[r2SCAN+rVV10] bare Pt(111) surface, inhibitor layer of pyridine (bound by pyridine → C5H4N* + ½ H2), 1.67 nm² cell, 0.6 molecules per nm²: mean d_C-Pt at the adsorbate-surface interface = 1.97 Å, mean d_N-Pt at the adsorbate-surface interface = 2.03 Å, mean charge of a molecule's largest adsorbed fragment from Bader analysis = 0.04 e, change in the surface-normal dipole moment per cell compared with the uninhibited surface, positive if its positive end is on the vacuum side = 0.87 e Å